First-principles data

r2SCAN gives ScMg2Au2 in Pmmn a Fermi-level density of states of 0.76 per eV per atom. r2SCAN predicts that intermetallic Mn2Ni9Zn in P4/mmm, no. 123 (remark: metallic, and in good metals electrons carry most of the heat) has a B/G ratio of 2.07, a speed of sound (longitudinal) of 5.96 km s⁻¹, a shear sound velocity of 3.23 km s⁻¹, a v_m of 3.61 km s⁻¹, a T_D of 481 K and a minimum lattice contribution to the thermal conductivity of 1.4 W/m-K. r2SCAN predicts that intermetallic Ru5RhGa6 in Immm, no. 71 has a Ru 4d PDOS per atom integrated over occupied states of 7.5, a centroid of the occupied Ru 4d PDOS (E_F = 0) of -2.05 eV, a Rh 4d PDOS per atom integrated over occupied states of 8.4, a centroid of the occupied Rh 4d PDOS (E_F = 0) of -2.57 eV, a Ga 4s PDOS per atom integrated over occupied states of 0.9 and a centroid of the occupied Ga 4s PDOS (E_F = 0) of -7.52 eV. r2SCAN gives Hf5Co6Zn in Immm a total magnetic moment per atom of 0.35 Bohr magnetons per atom. r2SCAN gives yttrium zirconium silicide (YZr2Si2) in P4/mbm, no. 127 an ε_1 at 633 nm of 4.3 and an imaginary part of the dielectric function at 633 nm of 20. r2SCAN+U shifted to the HSE06 gap predicts that chromium niobium molybdenum oxide (CrNbMoO6) in C2/c, no. 15 has a n(0) of 2.62, an ion-clamped dielectric constant of 6.88, a refractive index at 589 nm of 2.71, a zero-frequency electronic birefringence Δn(0) of 0.179, a Δn at 589 nm of 0.463 and a direct absorption edge (α = 1 μm⁻¹) of 1.44 eV. r2SCAN gives europium zinc silicide (EuZn2Si2) in I4/mmm, no. 139 a formation energy per atom of -0.42 eV per atom. r2SCAN gives ordered SrPt2Ge1.5Si0.5 in P-4m2, no. 115 an elastic constant C11 of 174 GPa, an elastic constant C12 of 56.2 GPa, an elastic constant C13 of 98.1 GPa, an elastic constant C33 of 160 GPa, an elastic constant C44 of 46.2 GPa and an elastic constant C66 of 10.1 GPa. r2SCAN gives Sr2Rh3IrGa4 in P-4m2 a Fermi-level DOS projected onto Sr 4d orbitals (per eV per Sr atom) of 0.23, a Fermi-level DOS projected onto Rh 4d orbitals (per eV per Rh atom) of 0.38, a Fermi-level DOS projected onto Ir 5d orbitals (per eV per Ir atom) of 0.29, a Fermi-level DOS projected onto Ga 4s orbitals (per eV per Ga atom) of 0.056 and a Fermi-level DOS projected onto Ga 4p orbitals (per eV per Ga atom) of 0.35. r2SCAN shifted to the HSE06 gap gives Mg2NbN3 in Cmc21 a n(0) of 2.30, an ion-clamped dielectric constant of 5.27, a refractive index at 589 nm of 2.38, a zero-frequency electronic birefringence Δn(0) of 0.098, a Δn at 589 nm of 0.107 and a V-number of 21. As measured, GaN (P63mc) has a band gap of 3.39 eV (wurtzite, 298 K). HSE06 gives α-gallium nitride a calculated bandgap energy of 3.20 eV. r2SCAN predicts that Hf2Ru5GeB2 in P4/mbm has a Ge NQCC (absolute value) of 32.4 MHz, a highest Ge NQR frequency of 5.39 MHz, a V_zz at the B nucleus of 0.11 ×10²¹ V/m², a quadrupole asymmetry parameter for boron of 0.52, a B NQCC (absolute value) of 0.105 MHz and a highest B NQR frequency of 0.055 MHz.